Simulation summary

Hf2SeS2 (P3m1) / vdW-DF-cx / volume 20.7 Å³ per atom
Si13C12N (R3) / r²SCAN / volume 10.2 Å³ per atom